Calculated properties

## Co2ClF3 (space group P42/m)
r²SCAN+U+rVV10 results
volumetric mass density: 4.35 g/cm³
energy above the convex hull of competing phases: 32 meV atom⁻¹

## chalcopyrite CdGeP2, light: lamp, lifetime: 1, gap: HSE06, bands: semilocal
a photovoltaic cell's simulation (drift-diffusion, with HSE06's gap and AMSET on r²SCAN's bands) results
power conversion efficiency under lamp illumination: 28.2 %
PV cell open circuit voltage under lamp irradiation: 0.79 V
short-circuit current density Jsc normalized to lamp irradiance: 462 mA/W
FF (lamp illumination): 78 %

## HfGe2N4 (space group R-3m)
r2SCAN meta-GGA results
net magnetization: 0.0 μB/atom

## rhombohedral Y-Fe-Co compound Y2Fe14Co3 (space group R-3m)
r2SCAN meta-GGA results
volumetric mass density: 7.30 g/cm³
energy above the convex hull of competing phases: 27 meV atom⁻¹
E_coh: 4.68 eV atom⁻¹
DOS(EF): 0.47 per eV per atom